crystal & case & theory & remark & segregation energy from a substitutional site in bulk Cu (negative if bound) [eV] \\
\hline
P at the Σ19(331)[1-10] STGB in fcc Cu & solute in its most stable interstitial site, area per solute 1.11 nm² & r2SCAN meta-GGA & this method missed its lab check & -0.52 \\
W segregant at the Ti-terminated Cu(111)/TiN(111) coincidence interface & solute occupying the most compressed Cu site, one per 0.66 nm², surface cells matched 4:3, rotated by 30°, TiN strained -2.4% and -2.4% & r2SCAN meta-GGA & not checked against measurements; an idealized interface, with no sites tried inside the TiN & -0.23 \\